First-principles data

SnAl2O5 [C2/c] by r²SCAN+rVV10 -> shear modulus μ 122 GPa, Young's modulus of elasticity 309 GPa
TbLa3 [I4/mmm] by DFT (r2SCAN) -> shear modulus μ 11 GPa, Young's modulus of elasticity 29 GPa